Calculated properties

Formula & System & Theory & Remark & Bond distance R(S–H) [angstrom] & S–Hf bond length to the surface [angstrom] & H-bond distance as acceptor, measured to the H on the donor O [angstrom] & Vertical position with respect to the top non-H surface atom prior to adsorption [angstrom] \\
\hline
bare a-HfO₂ & S atom (in SH; bonded to H, and to Hf of the surface; accepting an H bond from O) of reacted H2S (split into SH (on Hf) and H (on O)), adsorbed at an areal density of 0.84/nm² & r²SCAN+rVV10 & one small patch, and a learned potential made the glass; other products may be lower & 1.34 & 2.48 & 2.64 & 0.6 \\